DFT results

CsHfTaO5 (C2/m), species: CO2 / a search for the first reaction (r²SCAN), in part estimated by learned potentials / energy given off on taking up CO2: 1.03 eV per molecule / mass that the first step takes up as CO2: 1.5 %
Ti4NiBe (P4/mmm) / r²SCAN+rVV10 / density: 5.02 g/cm³ / energy above competing phases: 26 meV/atom / cohesive energy: 4.92 eV/atom / states at Fermi level: 0.71 per eV per atom
SmIrSi3 (I4mm) / DFT (r2SCAN) / energy of formation: -0.86 eV per atom
Gd3Pt4Se (P4/mmm) / DFT (r2SCAN) / volume: 21.3 Å³ per atom
ZnInON (P3m1) / DFT (r2SCAN) / volume: 13.9 Å³ per atom
CaY2ZrO6 (R3) / DFT (PBEsol) / volume: 13.8 Å³ per atom
CaCoC2H (Amm2) / DFT (r2SCAN) / density: 4.09 g/cm³ / cohesive energy: 5.03 eV/atom / states at Fermi level: 0.172 per eV per atom
CaNpF6 (P-6m2) / r²SCAN+rVV10 / density: 6.69 g/cm³ / cohesive energy: 5.59 eV/atom
TmPt3B (I4mm) / DFT (PBE) / density: 16.01 g/cm³ / energy above competing phases: 32 meV/atom / states at Fermi level: 0.35 per eV per atom
NiBeB (Pnma) / DFT (r2SCAN) / net moment: 0.00 μB per atom
Cs3LuBr6 (P2_1/c) / r²SCAN+rVV10 / density: 4.22 g/cm³ / energy above competing phases: 38 meV/atom / cohesive energy: 3.67 eV/atom
RuGe4P4 (P1) / hybrid DFT (HSE06) / theoretical least direct gap: 2.00 eV
Ba2MnFeO6 (R-3m) / DFT (r2SCAN) / largest atomic moment: 3.82 μB / magnetisation: 0.00 T / lead of parallel spins over the best other order: -30 meV per magnetic atom
tetragonal Cr2B / DFT (r2SCAN) / density: 6.88 g/cm³ / energy above competing phases: 65 meV/atom / cohesive energy: 4.61 eV/atom / states at Fermi level: 0.71 per eV per atom [experiment: density 6.53 g/cm³ (tetragonal)]
K2ICl (P4/mmm) / DFT (r2SCAN) / net moment: 0.00 μB per atom
stannite Cu2CdSnS4 (I-42m) / DFT (r2SCAN) / shear modulus: 26 GPa / Young's modulus: 69 GPa